Simulation summary

| compound | theory | remark | reaction energy at infinite separation of the adsorbed species [eV] |
|---|---|---|---|
| the reaction Al(N(CH3)2)(CH3)2* → Al(N(CH3)2)(CH3)* + CH3* on Mo(321) | rev-vdW-DF2 | this method puts whole depositions too far uphill | -0.61 |
| cyclo[C(C(CH3)2)CHCHC(CH3)(O)CHCH]_ad + O_ad → cyclo[C(C(CH2)(CH3))CHCHC(CH3)(O)CHCH]_ad + OH_ad on the (10-11) surface of Ru | rev-vdW-DF2 | not checked against measurements | 0.07 |